First-principles data

According to r2SCAN+rVV10, Cs2Ag2UTe4 [C2/m] has an electron effective mass of 3.50 m_e.

At the r²SCAN level, SrCuN [Pnma] shows an electron effective mass of 0.30 m_e.

At the r2SCAN+U level, hexagonal SrMnO3 [P63/mmc] shows an electron effective mass of 2.50 m_e.

At the r2SCAN+rVV10 level, C5H5CdIN6O [P21/c] shows an electron effective mass of 8.50 m_e.

At the r²SCAN level, CaGdCuSe2S [Cmcm] shows an electron effective mass of 0.71 m_e.

According to r2SCAN+U, YBiCr2O8 [F222] has an electron effective mass of 7.10 m_e.

According to r²SCAN, BaZr(AsO4)2 [C2/m] has an electron effective mass of 1.20 m_e.

According to r2SCAN+U+rVV10, Cs3Fe2Cl9 [P63/mmc] has an electron effective mass of 28.00 m_e.